## CoAuCuBi3 (P-3m1), -2.4% biaxial strain in the (11-20) plane, other dimensions held
BLYP results
calculated band gap: 0.00 eV

## PbMn₂STe₂ (Imm2)
evGW0@r²SCAN results
remark: not the ground state
calculated band gap: 1.32 eV

## YAuOTe (Cmme)
HSE results
calculated band gap: 0.91 eV

## Pd₃NiAu₂ (P4/mmm)
MS0 results
calculated band gap: 0.00 eV

## ordered Mg₀.₅Hg₀.₅Se (I4̄2d)
r²SCANh results
calculated band gap: 1.74 eV

## HfWO₅ (C2/m), uniaxially strained by +1% along [001]
HSE06@PBE results
calculated band gap: 3.80 eV

## YPt2Ge2 (P4/nmm), at 9 GPa
WC results
calculated band gap: 0.00 eV

## hexagonal Ge2Bi2Te5 (P-3m1), -0.8% biaxial strain in the (0001) plane
GW (G0W0 from PBEsol) results
calculated band gap: 0.90 eV

## MgAgGaSe₃ (Cm)
DFT-LDA results
remark: doubtful: the gap is so narrow that the bands may be crossed or inverted
calculated band gap: 0.14 eV

## SrPd2Si2 (P4/nmm), +1.12% shear strain between [001] and [110]
HSE results
calculated band gap: 0.00 eV

## Zr₂OsSi₂ (C2/m)
r²SCAN+rVV10 results
calculated band gap: 0.00 eV

## SrAg₃Ga (I4mm)
GAM results
calculated band gap: 0.00 eV

## carbon diselenide (P4₂/mnm), at 2 GPa, starting from the P42/mnm structure
HSE06+D3 results
calculated band gap: 2.45 eV

## 4H-germanium
HSEsol results
calculated band gap: 0.57 eV

## C₅H₅N₃O (P1̄)
mBJ results
calculated band gap: 3.62 eV

## PbBi₂Ta₂O₉ (I4/mmm)
HSE results
calculated band gap: 2.96 eV

## Ag₁₅P₄S₁₆Cl₃ (I4̄3d), +3% (110) biaxial strain
r²SCANh results
calculated band gap: 2.28 eV

## In₂SnGeGa₂Se₆ (Amm2), (001)-plane biaxial strain: +2.25%, cell clamped out of plane
r²SCAN results
calculated band gap: 0.00 eV

## Sr2Sb2O7 (C2/m)
sX-LDA results
calculated band gap: 4.01 eV
experiment: Sr2Sb2O7 (Imma): band gap 3.86 eV

## MoIrCo₅Al (Amm2)
DFT-LDA results
calculated band gap: 0.00 eV

## Mn₂C (I4/mcm), lattice fixed to that of Mn₂B
r²SCAN results
calculated band gap: 0.00 eV

## Sc₃Ga₂Al₃P₈ (Cmm2), +1.6% (001) biaxial strain
HSE results
calculated band gap: 1.76 eV

## WTiSi2C4 (P3m1), P3m1 order with 10% unlike pairs
MS-B86bl results
calculated band gap: 0.00 eV

## Ru4Rh2NiAl7 (C2/m), at 12 GPa
r²SCAN results
calculated band gap: 0.00 eV